Relaxed structures from a DFT study of a Ga vacancy near the interface of SiO2 on GaN(1-100)

They can include metastable forms and reference structures, such as a clean host or a free molecule. Learned potentials proposed many of the starting structures, and made any amorphous part.

A periodic cell (Ga79H4N80O70Si35, charge +4, net moment 1 μB), relaxed in r2SCAN:
268
Lattice="12.7344 0 0 0 10.3688 0 -0.7418 0.9081 25.2844" pbc="T T T"
N 10.886 4.685 0.388
Ga 10.906 2.719 0.553
Ga 1.415 2.787 0.632
N 1.403 4.747 0.614
N 4.598 4.825 0.599
Ga 10.934 7.942 0.607
Ga 1.402 8.05 0.574
N 10.862 9.886 0.629
N 1.474 10.029 0.583
N 7.727 4.609 0.678
Ga 7.751 8.019 0.657
Ga 4.614 2.872 0.76
Ga 4.569 8.065 0.773
N 4.635 10.01 0.809
Ga 7.744 2.697 0.907
N 7.713 9.982 0.884
Ga 12.456 5.438 1.326
Ga 12.525 0.241 1.43
Ga 9.342 5.364 1.502
Ga 3.004 5.491 1.466
Ga 3 0.283 1.64
N 12.526 2.189 1.552
Ga 6.192 5.43 1.599
N 9.355 7.309 1.611
N 12.556 7.371 1.58
Ga 9.356 0.211 1.688
N 2.99 2.234 1.659
N 9.417 2.154 1.714
N 2.925 7.415 1.67
N 6.172 7.369 1.673
Ga 6.166 0.264 1.801
N 6.125 2.202 1.814
N 12.492 4.785 3.303
Ga 12.5 2.818 3.365
N 2.985 4.804 3.395
N 9.363 4.78 3.413
Ga 9.344 7.98 3.427
Ga 12.498 8.038 3.382
N 12.521 9.985 3.353
Ga 2.997 2.843 3.458
Ga 9.374 2.826 3.491
N 6.166 4.802 3.472
Ga 2.981 8.047 3.471
Ga 6.179 8.005 3.494
N 9.36 9.935 3.514
N 2.979 9.988 3.481
Ga 6.168 2.85 3.573
N 6.166 9.949 3.593
Ga 1.354 5.575 3.895
Ga 1.353 0.205 4.301
Ga 10.945 5.447 4.305
Ga 4.559 5.478 4.328
Ga 4.565 0.235 4.428
Ga 7.781 0.232 4.432
Ga 10.958 0.24 4.353
N 1.367 2.22 4.353
N 4.545 2.191 4.439
N 7.786 2.193 4.447
N 10.978 2.199 4.409
Ga 7.78 5.429 4.359
N 1.354 7.388 4.41
N 4.549 7.397 4.421
N 7.773 7.369 4.42
N 10.959 7.383 4.386
N 4.79 4.71 6.098
Ga 1.372 2.382 6.205
Ga 4.595 2.787 6.245
Ga 10.938 2.826 6.221
N 7.786 4.785 6.223
N 10.97 4.794 6.196
Ga 7.767 8.026 6.24
Ga 10.923 8.05 6.196
N 1.351 10.007 6.201
N 10.945 9.987 6.221
Ga 7.782 2.827 6.258
Ga 1.401 7.995 6.257
Ga 4.552 7.981 6.27
N 4.586 9.954 6.257
N 7.775 9.971 6.274
N 2.988 2.152 7.137
N 6.182 2.192 7.18
N 9.375 2.211 7.196
N 12.519 2.212 7.187
Ga 9.321 5.443 7.161
Ga 6.221 5.462 7.16
N -0.207 7.424 7.226
N 6.167 7.388 7.183
N 9.378 7.386 7.172
N 2.953 7.524 7.246
Ga 2.991 10.464 7.152
Ga 6.175 10.601 7.162
Ga 9.358 10.621 7.17
Ga 12.495 10.567 7.182
Ga 12.203 5.588 7.354
N 2.644 5.299 7.575
N 3.039 4.93 8.566
Ga 2.973 2.434 8.993
Ga -0.239 2.829 9.024
Ga 6.192 2.838 8.999
Ga 9.344 2.836 9.04
N -0.24 4.805 9.041
N 6.183 4.802 8.994
N 9.354 4.795 9.004
Ga 9.368 8.041 9.009
Ga 6.176 8.052 9.008
N -0.215 10.004 9.024
N 2.958 10.033 9.043
N 6.162 9.985 8.997
N 9.36 9.991 9.006
Ga -0.205 8.086 9.104
Ga 2.961 8.056 9.08
N 1.355 2.201 9.899
N 4.593 2.199 9.895
N 7.77 7.371 9.887
Ga 7.751 10.64 9.913
N 7.747 2.23 9.974
N 10.934 2.225 9.977
Ga 7.797 5.425 9.983
Ga 4.809 5.577 10.033
N 4.558 7.443 10.013
N 10.955 7.381 9.989
Ga 1.354 10.558 10.016
Ga 4.6 10.566 9.97
Ga 10.923 10.632 9.968
Ga 10.835 5.436 10.056
N 1.39 7.47 10.126
Ga 1.034 5.641 10.168
Ga 1.375 2.875 11.706
Ga 4.558 2.853 11.716
N 4.542 4.816 11.7
Ga 7.776 8.052 11.691
N 7.724 9.995 11.702
Ga 10.935 2.857 11.843
N 1.356 4.84 11.784
N 7.78 4.79 11.823
Ga 10.953 8.026 11.843
N 1.38 9.961 11.825
N 4.537 9.981 11.776
N 10.948 9.971 11.769
Ga 7.714 2.845 11.856
N 10.904 4.808 11.863
Ga 4.572 8.062 11.937
Ga 1.42 8.068 12.177
N 2.954 2.243 12.546
N -0.164 2.169 12.649
N 6.248 7.344 12.641
N 6.088 2.157 12.739
N 9.332 2.161 12.683
Ga 6.166 5.4 12.735
Ga 2.989 5.454 12.724
N 9.317 7.432 12.691
Ga 6.152 10.565 12.726
Ga 9.319 10.598 12.653
Ga -0.221 10.574 12.772
Ga 2.97 10.641 12.788
Ga -0.258 5.389 12.894
Ga 9.322 5.457 12.888
N -0.247 7.332 12.965
N 3.092 7.391 13.152
H 9.355 2.439 13.669
Si 2.896 2.867 14.215
O 5.96 4.411 14.216
O 2.873 4.453 14.182
O 6.085 9.538 14.222
O 9.143 9.784 14.233
Si 0.031 2.745 14.316
O -0.178 4.332 14.336
Si 6.368 7.97 14.314
Si 9.209 8.191 14.318
O -0.2 9.612 14.314
H 2.906 10.27 14.253
Si 5.763 2.832 14.374
O 9.479 4.995 14.616
Si 12.149 8.086 14.604
O 1.514 2.277 14.802
O 4.276 2.345 14.843
O 7.824 7.587 14.925
O 5.205 7.056 14.96
Si 3.635 7.485 14.987
O 10.599 7.763 14.983
O 11.633 1.883 15.06
O 6.701 2.12 15.423
O 3.71 8.929 15.727
O 0.168 7.357 15.805
O 2.841 6.436 15.895
Si 9.364 4.667 16.206
O 7.9 4.09 16.52
Si 11.359 2.232 16.63
O 10.387 3.49 16.611
Si 7.292 2.643 16.846
O 8.271 1.415 17.117
O 0.046 2.658 17.248
O 9.629 5.856 17.25
O 10.78 0.965 17.429
Si 0.1 7.58 17.441
Si 3.903 9.175 17.353
Si 2.785 6.402 17.547
O 0.408 9.161 17.584
O 2.794 10.302 17.692
O 1.243 6.574 17.991
O 3.632 7.707 17.997
O 5.301 9.627 18.041
O 6.304 2.873 18.075
Si 9.354 1.007 18.209
O 3.434 5.079 18.191
O 11.467 7.295 18.219
Si 1.43 9.989 18.515
Si 10.117 6.512 18.646
Si 0.425 2.493 18.818
O 9.014 9.956 18.807
O 0.803 0.959 19.11
O 1.626 3.472 19.116
O 8.92 7.451 19.17
O 9.386 2.177 19.329
O 4.136 2.737 19.343
Si 3.109 3.972 19.347
Si 5.721 2.51 19.532
O 11.91 2.924 19.722
O 1.811 8.99 19.699
Si 5.636 9.815 19.651
O 6.044 0.985 19.91
O 10.448 5.546 19.924
Si 8.542 8.847 19.866
O 6.934 8.935 20.093
Si 10.581 2.351 20.415
O 4.307 9.502 20.548
O 6.347 3.416 20.73
O 3.181 4.585 20.832
Si 2.907 8.72 20.832
O 3.258 7.161 20.856
O 10.907 0.872 20.954
O 8.167 5.301 21.154
O 5.489 5.847 21.215
O 9.425 9.052 21.232
Si 9.763 5.027 21.303
O 10.074 3.445 21.486
Si 6.68 4.783 21.513
Si 3.885 5.851 21.491
O 12.062 8.93 21.773
Si 10.723 9.866 21.777
O 2.078 9.072 22.171
O 10.351 5.724 22.691
Si 0.589 9.231 22.774
O 3.499 5.785 23.085
O 0.324 10.824 23.101
O 6.684 4.684 23.154
O 10.551 10.377 23.309
O 2.645 0.869 23.826
O 8.231 11.032 23.803
O 8.276 6.628 23.941
O 5.447 11.056 23.872
Si 9.879 6.454 24.048
O 5.644 6.852 24.145
Si 9.767 1.02 24.242
Si 1.108 1.269 24.211
Si 6.904 5.863 24.213
O 0.543 8.383 24.16
O 10.126 2.582 24.346
O 0.796 2.832 24.335
Si 4.053 6.626 24.319
O 10.487 7.887 24.373
H 7.074 8.731 24.439
Si 6.88 1.166 24.508
Si 4.048 1.293 24.46
O 4.092 2.887 24.517
O 3.45 8.084 24.527
O 6.978 2.738 24.64
H 0.698 5.982 24.924

A periodic cell (Ga79H4N80O70Si35, charge +2, net moment 1 μB), relaxed in r2SCAN:
268
Lattice="12.7344 0 0 0 10.3688 0 -0.7418 0.9081 25.2844" pbc="T T T"
N 10.884 4.689 0.405
Ga 10.898 2.718 0.578
N 4.574 4.826 0.631
Ga 10.927 7.933 0.636
Ga 1.396 8.038 0.6
N 10.852 9.882 0.642
N 1.465 10.023 0.601
Ga 1.406 2.784 0.671
N 7.708 4.604 0.698
N 1.398 4.74 0.658
Ga 7.734 8.01 0.686
Ga 4.598 2.87 0.797
Ga 4.555 8.054 0.804
N 4.622 10.005 0.831
Ga 7.728 2.692 0.936
N 7.699 9.977 0.904
Ga 12.462 5.425 1.398
Ga 12.519 0.229 1.47
Ga 9.329 5.356 1.529
N 12.511 2.179 1.567
Ga 2.982 5.478 1.559
N 9.343 7.303 1.624
N 12.547 7.367 1.59
Ga 9.346 0.203 1.712
Ga 2.987 0.272 1.682
N 9.405 2.147 1.724
N 2.978 2.225 1.686
Ga 6.168 5.419 1.652
N 2.917 7.411 1.687
N 6.159 7.362 1.691
Ga 6.151 0.258 1.833
N 6.112 2.197 1.838
N 12.48 4.772 3.322
Ga 12.492 2.807 3.39
N 2.966 4.796 3.446
N 9.342 4.767 3.418
Ga 12.511 8.011 3.411
N 12.524 9.968 3.372
Ga 2.982 2.838 3.495
Ga 9.361 2.815 3.51
N 6.137 4.799 3.501
Ga 2.964 8.022 3.504
Ga 6.157 7.988 3.524
Ga 9.339 7.966 3.451
N 9.351 9.922 3.526
N 2.965 9.975 3.506
Ga 6.144 2.852 3.604
N 6.151 9.938 3.613
Ga 1.331 5.482 4.119
Ga 10.928 5.422 4.324
Ga 1.348 0.219 4.356
Ga 7.769 0.222 4.449
Ga 10.955 0.217 4.37
N 1.349 2.212 4.375
N 10.96 2.175 4.412
Ga 7.757 5.413 4.386
N 1.349 7.361 4.427
N 4.538 7.382 4.442
N 7.764 7.358 4.428
N 10.954 7.364 4.39
Ga 4.55 0.236 4.458
N 4.532 2.188 4.465
N 7.772 2.182 4.454
Ga 4.533 5.44 4.455
Ga 1.346 2.683 6.212
Ga 10.925 2.817 6.224
N 4.625 4.764 6.243
N 7.781 4.782 6.239
N 10.947 4.776 6.192
Ga 10.947 8.011 6.217
N 1.357 9.962 6.21
N 10.952 9.96 6.227
Ga 7.765 2.829 6.268
Ga 4.573 2.866 6.264
Ga 1.407 7.974 6.274
Ga 4.541 7.972 6.29
Ga 7.762 8.009 6.253
N 4.565 9.953 6.277
N 7.767 9.958 6.282
N 2.947 2.179 7.125
Ga 6.162 5.432 7.14
Ga 2.962 10.53 7.141
N 6.167 2.187 7.178
N 9.361 2.192 7.192
N 12.508 2.192 7.173
Ga 9.345 5.43 7.156
Ga 12.436 5.455 7.179
N -0.195 7.368 7.212
N 6.166 7.378 7.185
N 9.377 7.375 7.168
Ga 6.16 10.604 7.161
Ga 9.361 10.603 7.162
Ga 12.521 10.576 7.159
N 2.96 7.483 7.259
N 2.854 5.253 7.596
N 3.024 4.952 8.727
Ga 2.972 2.55 8.963
Ga -0.234 2.826 8.997
Ga 6.192 2.841 8.988
Ga 9.348 2.83 9.027
N -0.206 4.791 8.987
N 6.199 4.796 8.998
N 9.369 4.784 9
Ga 6.175 8.038 9.001
Ga 9.378 8.025 8.995
N -0.203 9.977 9.003
N 2.963 10.023 9.024
N 6.161 9.978 8.997
N 9.363 9.977 9.002
Ga -0.188 8.041 9.065
Ga 2.969 8.056 9.068
N 1.364 2.195 9.879
N 4.585 2.203 9.879
N 7.778 7.365 9.879
Ga 4.586 10.576 9.941
Ga 7.753 10.632 9.895
Ga 10.941 10.614 9.935
N 7.75 2.22 9.968
N 10.941 2.208 9.958
Ga 7.803 5.417 9.957
Ga 10.899 5.426 9.983
Ga 4.743 5.536 9.958
Ga 1.192 5.566 10.021
N 4.563 7.428 10.005
N 10.965 7.372 9.968
Ga 1.367 10.561 9.978
N 1.406 7.443 10.108
Ga 1.383 2.873 11.671
Ga 4.561 2.853 11.691
N 1.378 4.838 11.726
N 4.554 4.814 11.677
Ga 7.785 8.045 11.669
N 7.731 9.989 11.692
N 10.957 9.962 11.746
Ga 7.723 2.841 11.835
Ga 10.945 2.853 11.806
N 7.795 4.785 11.811
N 10.92 4.803 11.818
Ga 10.965 8.014 11.804
N 1.389 9.95 11.795
N 4.542 9.976 11.756
Ga 4.583 8.05 11.898
Ga 1.424 8.042 12.097
N 2.958 2.238 12.53
N -0.155 2.159 12.626
N 6.258 7.342 12.629
Ga 9.331 10.591 12.624
N 6.093 2.153 12.729
N 9.344 2.156 12.664
Ga 2.996 5.444 12.683
Ga 6.169 5.393 12.69
N 9.33 7.427 12.67
Ga -0.207 10.559 12.735
Ga 6.153 10.559 12.7
Ga -0.225 5.382 12.806
Ga 9.347 5.449 12.844
Ga 2.972 10.631 12.757
N -0.234 7.327 12.936
N 3.104 7.383 13.132
H 9.372 2.433 13.649
Si 2.897 2.87 14.186
O 5.968 4.416 14.193
O 2.875 4.457 14.157
O 6.098 9.541 14.209
O 9.165 9.779 14.213
H 2.9 10.282 14.228
Si 0.038 2.756 14.275
O -0.169 4.342 14.279
Si 6.38 7.97 14.289
Si 9.225 8.185 14.288
O -0.207 9.613 14.293
Si 5.762 2.84 14.35
O 9.485 5.012 14.596
Si 12.159 8.078 14.561
O 1.514 2.292 14.79
O 4.275 2.357 14.831
Si 3.64 7.483 14.945
O 7.837 7.594 14.909
O 5.216 7.071 14.958
O 10.612 7.754 14.964
O 11.643 1.911 15.051
O 6.686 2.139 15.427
O 3.698 8.925 15.709
O 0.178 7.368 15.782
O 2.857 6.438 15.878
Si 9.369 4.691 16.179
O 7.905 4.114 16.505
Si 11.368 2.263 16.612
O 10.393 3.519 16.607
Si 7.287 2.674 16.833
O 8.269 1.449 17.118
O 9.623 5.87 17.245
O 0.048 2.684 17.253
Si 3.901 9.175 17.326
O 10.783 0.998 17.417
Si 0.104 7.584 17.411
Si 2.792 6.41 17.521
O 0.407 9.165 17.579
O 2.795 10.303 17.68
O 1.248 6.581 17.968
O 3.634 7.713 17.988
O 5.297 9.634 18.023
O 6.314 2.914 18.076
Si 9.361 1.043 18.199
O 3.434 5.092 18.186
O 11.477 7.292 18.203
Si 1.434 9.99 18.505
Si 10.119 6.527 18.634
Si 0.43 2.5 18.816
O 9.02 9.992 18.802
O 0.805 0.962 19.096
O 1.639 3.469 19.115
O 8.93 7.484 19.151
O 9.399 2.209 19.324
O 4.149 2.772 19.359
Si 3.111 3.997 19.352
Si 5.734 2.536 19.53
Si 5.633 9.832 19.629
O 11.927 2.936 19.735
O 1.82 8.994 19.692
O 6.048 1.002 19.881
O 10.439 5.575 19.928
Si 8.548 8.876 19.853
O 6.937 8.957 20.07
Si 10.587 2.374 20.419
O 4.307 9.528 20.533
O 6.366 3.421 20.738
O 3.158 4.621 20.832
Si 2.908 8.743 20.838
O 3.278 7.19 20.882
O 10.902 0.892 20.952
O 8.162 5.319 21.157
O 5.48 5.838 21.231
O 9.425 9.076 21.22
Si 9.76 5.055 21.314
O 10.079 3.473 21.483
Si 6.682 4.788 21.535
Si 3.877 5.867 21.521
O 12.06 8.957 21.779
Si 10.719 9.889 21.786
O 2.069 9.108 22.163
O 10.343 5.745 22.701
Si 0.584 9.258 22.79
O 3.478 5.791 23.105
O 0.317 10.847 23.116
O 6.69 4.675 23.166
O 10.535 10.402 23.308
O 2.633 0.874 23.846
O 8.215 11.032 23.823
O 5.431 11.06 23.891
O 8.264 6.611 23.951
Si 9.87 6.457 24.079
O 5.626 6.826 24.145
Si 1.099 1.274 24.247
Si 6.892 5.851 24.243
O 0.543 8.402 24.164
Si 9.751 1.023 24.269
O 10.102 2.587 24.358
O 0.789 2.837 24.362
Si 4.035 6.62 24.358
O 10.455 7.905 24.374
Si 6.864 1.163 24.538
Si 4.034 1.293 24.495
O 4.077 2.888 24.544
O 3.456 8.092 24.535
H 7.047 8.723 24.465
O 6.959 2.736 24.662
H 0.7 5.981 24.972

A periodic cell (Ga79H4N80O70Si35, charge +2, net moment 1 μB), relaxed in r2SCAN:
268
Lattice="12.7344 0 0 0 10.3688 0 -0.7418 0.9081 25.2844" pbc="T T T"
N 10.896 4.665 0.399
Ga 10.908 2.695 0.577
N 1.411 4.718 0.64
N 4.602 4.796 0.609
Ga 10.935 7.914 0.642
Ga 1.407 8.017 0.598
N 10.865 9.861 0.648
N 1.475 10 0.604
Ga 1.421 2.759 0.667
N 7.734 4.58 0.681
Ga 7.747 7.991 0.693
Ga 4.618 2.841 0.79
Ga 4.571 8.031 0.806
N 4.634 9.979 0.835
Ga 7.742 2.671 0.933
N 7.709 9.957 0.911
Ga 12.469 5.404 1.37
Ga 12.53 0.21 1.468
Ga 9.345 5.334 1.53
Ga 3.016 5.448 1.516
N 12.525 2.16 1.568
Ga 6.198 5.394 1.632
N 9.355 7.283 1.632
N 12.562 7.343 1.601
Ga 3.001 0.248 1.678
Ga 9.356 0.185 1.718
N 9.419 2.129 1.727
N 2.992 2.198 1.679
N 6.17 7.339 1.696
N 2.926 7.38 1.69
Ga 6.16 0.233 1.843
N 6.127 2.17 1.834
N 12.509 4.756 3.322
Ga 12.505 2.785 3.39
N 3.003 4.759 3.41
N 9.379 4.753 3.423
Ga 12.507 8 3.417
N 12.53 9.949 3.378
Ga 3.009 2.798 3.491
Ga 9.373 2.801 3.514
N 6.181 4.769 3.46
Ga 9.344 7.948 3.46
Ga 2.986 8 3.504
Ga 6.171 7.96 3.532
N 2.975 9.942 3.502
N 9.361 9.905 3.532
Ga 6.16 2.823 3.604
N 6.156 9.908 3.624
Ga 1.382 5.516 3.953
Ga 10.958 5.416 4.338
Ga 1.362 0.162 4.351
Ga 10.959 0.213 4.379
N 1.365 2.177 4.368
N 10.978 2.172 4.418
Ga 4.586 5.389 4.435
Ga 7.778 5.387 4.387
N 1.364 7.339 4.447
N 4.538 7.341 4.45
N 7.773 7.336 4.436
N 10.964 7.356 4.404
Ga 4.554 0.186 4.481
Ga 7.776 0.204 4.459
N 4.546 2.134 4.459
N 7.789 2.161 4.453
Ga 1.387 2.436 6.219
Ga 10.948 2.815 6.236
Ga 4.605 2.879 6.246
N 4.702 4.737 6.174
N 7.828 4.764 6.232
N 11.029 4.782 6.209
Ga 10.927 8.024 6.229
N 1.385 9.924 6.239
N 10.952 9.966 6.232
Ga 7.774 2.813 6.273
Ga 1.375 7.938 6.302
Ga 4.563 7.866 6.306
Ga 7.76 7.992 6.267
N 4.531 9.851 6.305
N 7.767 9.941 6.288
N 2.986 2.179 7.136
Ga 6.172 5.388 7.13
N -0.205 2.187 7.179
N 6.176 2.156 7.169
N 9.381 2.196 7.193
Ga 9.355 5.422 7.172
N 6.169 7.351 7.208
N 9.377 7.37 7.178
Ga 12.512 10.545 7.194
Ga 2.991 10.552 7.198
Ga 6.153 10.576 7.174
Ga 9.355 10.609 7.177
N 12.514 7.418 7.252
Ga 12.338 5.547 7.35
N 2.858 7.121 7.413
N 2.506 5.723 7.561
N 2.889 5.078 8.794
Ga 2.949 2.939 8.9
Ga -0.23 2.841 9.024
Ga 9.341 2.845 9.037
Ga 6.168 2.851 8.983
N 6.178 4.803 8.987
N 9.364 4.798 9.01
Ga 6.156 8.045 9.033
Ga 9.368 8.034 9.014
N -0.203 10.007 9.033
N 2.947 9.969 9.019
N 6.139 9.99 9.006
N 9.356 9.986 9.007
N -0.234 4.802 9.056
Ga -0.189 8.075 9.146
Ga 2.948 8.043 9.197
N 1.4 2.25 9.85
N 4.524 2.258 9.828
Ga 4.59 5.525 9.828
Ga 7.763 5.426 9.946
N 7.769 7.378 9.883
Ga 4.548 10.64 9.925
Ga 7.736 10.645 9.898
N 7.738 2.23 9.956
N 10.933 2.223 9.965
Ga 10.884 5.439 10.031
Ga 1.318 5.536 9.979
N 4.572 7.447 10.025
N 10.947 7.389 9.989
Ga 1.39 10.632 9.977
Ga 10.928 10.635 9.955
N 1.369 7.454 10.16
N 4.525 4.845 11.617
Ga 1.383 2.901 11.662
Ga 4.54 2.888 11.653
N 1.361 4.86 11.737
Ga 7.772 8.059 11.676
N 4.525 10.009 11.738
N 7.721 10.004 11.692
Ga 7.708 2.862 11.823
Ga 10.936 2.872 11.821
N 7.781 4.803 11.797
N 10.898 4.819 11.849
Ga 10.949 8.032 11.829
N 1.383 9.984 11.791
N 10.944 9.98 11.76
Ga 4.58 8.076 11.899
Ga 1.405 8.068 12.114
N 2.956 2.263 12.528
N -0.157 2.181 12.622
Ga 6.129 5.412 12.629
N 6.246 7.36 12.63
Ga 9.314 10.611 12.632
N 6.076 2.176 12.7
N 9.327 2.175 12.662
Ga 2.989 5.459 12.666
N 9.312 7.445 12.685
Ga -0.21 10.583 12.739
Ga 6.133 10.582 12.687
Ga -0.221 5.401 12.802
Ga 2.966 10.66 12.756
Ga 9.318 5.464 12.854
N -0.252 7.348 12.95
N 3.093 7.407 13.132
H 9.345 2.457 13.646
Si 2.904 2.898 14.18
O 5.954 4.447 14.15
O 2.896 4.485 14.155
O 6.077 9.557 14.195
O 9.148 9.803 14.222
H 2.9 10.304 14.226
Si 0.042 2.782 14.272
Si 5.759 2.871 14.319
O -0.182 4.364 14.285
Si 6.363 7.986 14.288
Si 9.206 8.208 14.3
O -0.215 9.632 14.298
O 9.446 5.021 14.605
Si 12.143 8.099 14.569
O 1.519 2.325 14.789
O 4.284 2.38 14.826
Si 3.624 7.499 14.936
O 7.818 7.621 14.922
O 11.65 1.923 15.043
O 5.2 7.091 14.963
O 10.595 7.782 14.978
O 6.716 2.182 15.38
O 3.681 8.939 15.71
O 0.16 7.387 15.792
O 2.838 6.458 15.875
Si 9.354 4.698 16.185
Si 11.357 2.268 16.6
O 10.371 3.513 16.596
O 7.893 4.135 16.551
Si 7.272 2.684 16.816
O 8.241 1.452 17.121
O 9.642 5.876 17.245
O 0.03 2.692 17.253
Si 3.895 9.182 17.323
O 10.766 1 17.398
Si 0.097 7.602 17.418
Si 2.78 6.422 17.515
O 0.406 9.181 17.587
O 2.799 10.316 17.691
O 6.261 2.895 18.036
O 1.239 6.595 17.972
O 3.624 7.722 17.99
O 5.295 9.633 18.021
Si 9.347 1.04 18.185
O 3.423 5.1 18.177
O 11.474 7.318 18.222
Si 1.435 10.005 18.509
Si 10.122 6.533 18.636
Si 0.418 2.511 18.813
O 9.021 9.983 18.788
O 0.807 0.979 19.1
O 1.616 3.494 19.118
O 8.922 7.476 19.158
O 9.391 2.192 19.325
O 4.122 2.765 19.349
Si 3.097 4.003 19.338
Si 5.71 2.535 19.503
Si 5.63 9.835 19.625
O 11.914 2.936 19.737
O 1.814 9.013 19.702
Si 8.546 8.874 19.846
O 6.035 1.008 19.876
O 10.446 5.573 19.926
O 6.937 8.966 20.07
Si 10.579 2.364 20.416
O 4.309 9.527 20.538
O 6.358 3.434 20.697
O 3.167 4.62 20.822
Si 2.91 8.742 20.833
O 3.278 7.188 20.867
O 10.907 0.888 20.964
O 8.167 5.319 21.15
O 5.489 5.847 21.226
O 9.427 9.074 21.213
Si 9.764 5.048 21.305
O 10.068 3.463 21.481
Si 6.686 4.785 21.512
Si 3.885 5.867 21.502
O 12.062 8.941 21.778
Si 10.723 9.878 21.781
O 2.076 9.083 22.171
O 10.358 5.732 22.695
Si 0.588 9.234 22.788
O 6.699 4.656 23.147
O 3.489 5.786 23.09
O 0.323 10.823 23.12
O 10.543 10.374 23.312
O 8.226 11.006 23.833
O 8.28 6.597 23.94
O 5.444 11.03 23.897
O 2.643 11.211 23.852
Si 9.883 6.439 24.071
O 5.647 6.81 24.137
Si 1.11 1.248 24.246
Si 6.911 5.828 24.225
O 0.547 8.379 24.166
Si 9.763 0.999 24.271
Si 4.056 6.601 24.342
O 10.118 2.562 24.361
O 0.8 2.812 24.361
O 10.475 7.881 24.387
Si 6.875 1.141 24.543
Si 4.046 1.263 24.494
O 4.087 2.858 24.538
O 3.469 8.068 24.542
H 7.061 8.699 24.473
O 6.97 2.714 24.659
H 0.709 5.95 24.951
